DFT results

formula  space group  theory  volume [Å³ per atom]
WTaO₅  C2/c  r2SCAN+U  12.2
Hg₂AuRh₃Y₂  Pm  r2SCAN+rVV10  18.2